Simulation summary

Compound  Space group  System  Theory  Calculated electronic band gap [eV]
tetragonal Mg₂TiAu₃  P4/mmm  -  HSE06  0.00
monoclinic Sr₄RhAg₂(110)  C2/m  13.2 Å thin film  SOGGA  0.00
monoclinic Au₈InSn₂(100)  C2/m  14.7 Å thin film  PBEsol  0.00
Hf2CrB6  P6/mmm  (10-10) surface, 18.4 Å film  HSE06  0.00